First-principles data

Compound & Symmetry & System & Theory & Remark & Result \\
\hline
NiAuIn₄ & P4/mmm & (101)-oriented surface, film thickness 11.0 Å & HSE12 & - & density of states within about 0.2 eV of the Fermi level 0.410 states/eV per atom \\
Ge4S2SeTe & R3m & neutral Ge-on-S antisite (site 1 of 2), 32-atom cell & DFT-r2SCAN & - & mean outward shift of the defect site's first shell of neighbours -0.065 Å; largest shift of a host atom 0.125 Å \\
Sc₂Pt₃Sn & P3̄m1 & (101̄0)-oriented surface, film thickness 4.0 Å & DFT-PBEsol & doubtful & density of states within about 0.2 eV of the Fermi level 0.582 states/eV per atom \\
Rh₂Pt & Pnma & neutral Rh-on-Pt antisite, 24-atom simulation cell & DFT-r2SCAN & - & density of states within about 0.4 eV of the Fermi level 1.500 states/eV per atom \\
TiGeO₄ & Pmc2₁ & - & DFT (LDA) & - & calculated widest gap near the Fermi level 2.647 eV; calculated gap between filled and empty levels 2.647 eV \\
InAl₂As₃ & P1 & neutral In-site vacancy (site 2 of 2), 24-atom simulation cell & DFT-r2SCAN & - & mean outward shift of the defect site's first shell of neighbours -0.157 Å; largest shift of a host atom 0.355 Å \\
pyrochlore Ca₂Nb₂O₇ & - & Au on the Nb site, 1 out of 8 & PBE0 & - & calculated gap between filled and empty levels 1.899 eV \\
Ba2YHfO6 & Fm-3m & Mo substituting for Hf, 1 in 4 & DFT-HSE06 & - & density of states within about 0.4 eV of the Fermi level 0.229 states/eV per atom; spin polarisation near the Fermi level -73.57 %; net spin moment of the cell 2 μB; largest spin moment on one atom 0.158 μB \\
foordite SnNb₂O₆ & - & (001)-oriented surface, film thickness 5.6 Å & optPBE-vdW & doubtful: the cells may differ in a second way, such as a distortion that only some of them made, so their differences needn't come from the stated change & ionization energy 7.20 eV \\
SnHgS₂ & R3̄m & - & PET-OMAD-S (machine-learned potential) & - & lowest optical phonon at the zone centre (negative if imaginary) 20.19 cm⁻¹ \\
Ca₂Zn₄Ga₃Si & P4̄m2 & Al on the Zn site (site 3 of 3), 1 out of 12 & r2SCAN+SOC & - & density of states within about 0.4 eV of the Fermi level 0.283 states/eV per atom \\
Zr₂Co₁₂P₇ & P6̄ & Sc on the Zr site (18-fold site), 1 out of 4 & DFT-PBEsol & - & substitution energy -0.15 eV \\